{"formula": "KTi₂F₇", "sg": "Cmmm", "xc": "r2SCAN", "atomic volume [Å3/atom]": 13.1}